DFT results

Task: estimate the GGA-PBEsol result for Co (space group P6_3/mmc) (under a constant hydrostatic tension of 2 GPa, in tension along [2-1-10], other stresses relaxed, stress and strain counted from the hydrostatic state).
Answer: net magnetic moment M per 2-atom cell at tensile strain ε = 0% 3.16 μ_B, net magnetic moment M per 2-atom cell at tensile strain ε = 1% 3.16 μ_B, net magnetic moment M per 2-atom cell at tensile strain ε = 2.5% 3.17 μ_B, net magnetic moment M per 2-atom cell at tensile strain ε = 5% 3.19 μ_B, net magnetic moment M per 2-atom cell at tensile strain ε = 6.2% 3.2 μ_B and net magnetic moment M per 2-atom cell at tensile strain ε = 7.5% 3.22 μ_B